Within MACE-MPA-0 (machine-learned potential), ordered Mg<sub>0.5</sub>Cd<sub>0.25</sub>Zn<sub>0.25</sub>O (P4mm, No. 99) is found to have an elastic stiffness constant C<sub>44</sub> of 57.98 GPa.
Within revPBE, potassium lutetium tetrafluoride (R-3m, No. 166) is found to have an average electron effective mass of 0.54 m_e.
Within LAK, the (11-20) surface of CdHgTe2 (R3m) (9.2 Å film) is found to have a computed electronic band gap of 1.28 eV.
Within GGA-PBEsol, the (010) surface of TaNbCS (Imm2) (4.7 Å film) is found to have a computed electronic band gap of 0.00 eV.
the (001) rock salt sodium hydride surface (film thickness 21.5 Å) was studied in HSE06@PBE, where its computed electronic band gap equals 4.09 eV.
A neutral phosphorus self-interstitial in B<sub>3</sub>GaIn<sub>2</sub>N<sub>3</sub>P<sub>3</sub> (P31m, No. 157) (relative to the pure elements, supercell of 36 atoms) was studied in MACE-MPA-0 (machine-learned potential), where its defect formation energy equals 1.99 eV.
Within GGA-PBE, the (100) LiSbSn surface (Cmc2<sub>1</sub>, No. 36) (film thickness 4.3 Å) is found to have a work function of 3.58 eV.
Within PBEsol+D3(BJ), AgBr<sub>4</sub>In (P2<sub>1</sub>/c, No. 14) is found to have a formation enthalpy of -0.94 eV per atom.
Within GGA-PBE, In2Ga5P5As2 (R3m) is found to have a G<sub>VRH</sub> of 40.59 GPa, a Hill Young's modulus E<sub>H</sub> of 101.0 GPa, an elastic stiffness constant C<sub>11</sub> of 124.8 GPa and an elastic stiffness constant C<sub>12</sub> of 37.86 GPa.
Within GGA-PBEsol, NbO<sub>4</sub>P (Pna2<sub>1</sub>, No. 33) is found to have an average electron effective mass of 0.87 m_e.
the (11-20) AgAu surface (R-3m, No. 166) (film thickness 8.8 Å) was studied in WC (remark: doubtful: it includes the strain energy of another functional's geometry), where its surface energy equals 1.18 J/m^2.
Within GGA-PBEsol, NbSi<sub>4</sub>W<sub>2</sub>Zr (Pm, No. 6) is found to have a computed electronic band gap of 0.00 eV.
Within GGA-PBE, the (10-10) surface of SiSn (P63mc) (3.7 Å film, hydrogen-capped) is found to have an ionisation energy of 4.94 eV.
Bi substituting for Ge (site 2 of 3) in GeSi3 (R3) (1 in 6) was studied in GGA-PBE (remark: doubtful: it includes the strain energy of another functional's geometry), where its substitution energy equals 1.48 eV.
Within GGA-PBEsol, a neutral chlorine vacancy defect in ClCs<sub>4</sub>P (Pmc2<sub>1</sub>, No. 26) (supercell size: 24 atoms) (remark: doubtful: the moment doesn't fit the electron count, so bands are partly filled on this k-mesh) is found to have a total spin moment m<sub>s</sub> of the cell of 0.853 Bohr magnetons and a maximum site-projected spin moment of 0.008 Bohr magnetons.
indium(I) iodide (Cmcm, No. 63) was studied in PBE0@PBE, where its computed electronic band gap equals 2.31 eV.